OH-terminated anatase TiO2(001) (4.7 terminal OH nm⁻²), surface Ti atom (bonded to 4 O, and to S of the adsorbate; 1.5 Å below the adsorbate-free surface's top heavy atom) beside the adsorbed product of the step OH* + H2S → SH* + H2O, adsorbed at a surface density of 0.78 × 10¹⁴ per cm² by HSE06 ΔSCF on r2SCAN+rVV10 geometries (remark: its lab check passed, but had no case like this; the real surface's full reconstruction is left out; the product may have lower forms; less sure for a transition metal in a compound) => ΔBE(Ti 2p3/2) vs. the substrate peak -0.68 eV
bare TiN(100) surface, surface Ti atom (bonded to 5 N, and to F of the adsorbate; 0.1 Å below the adsorbate-free surface's top heavy atom) beside intact adsorbed CF3, adsorbed at a surface density of 0.86 × 10¹⁴ per cm² by RPBE ΔSCF on r2SCAN+rVV10 geometries (remark: its lab check passed, but had no case like this) => ΔBE(Ti 2p3/2) vs. the substrate peak 0.21 eV
pristine wurtzite ZnO(10-10), Ti atom (in Cl2Ti; bonded to 2 Cl, and to 4 O of the surface) of the adsorbed product of the step TiCl3* → TiCl2* + Cl* (earlier: TiCl4 dissociates at its bond to Cl), adsorbed at a surface density of 0.75 × 10¹⁴ per cm² by HSE06 ΔSCF on r2SCAN+rVV10 geometries (remark: not checked against measurements; the product may have lower forms; less sure, as electrons probably drifted into a level that the hole pulls down; less sure for a transition metal in a compound) => Ti 2p3/2 core-level shift with respect to Ti bound to 4 Cl atoms in gaseous TiCl4 -1.94 eV